Simulation summary

amorphous In-Ga-Zn oxide (In:Ga:Zn = 4:1:1), In atom (bonded to 7 O; to 6 O without the defect; 3.94 Å from the defect) at interstitial H (charge -1; as H on metal; nearest metals Zn at 1.7 Å, In at 1.9 Å, In at 3.1 Å, Zn at 3.2 Å and In at 3.2 Å)
functional: r²SCAN
remark: such values missed their lab check, which had only other elements; a learned potential made the glass; usually not the lowest form at this charge
¹¹⁵In nuclear quadrupole coupling constant (C_Q): 86 MHz
electric field gradient asymmetry parameter: 0.74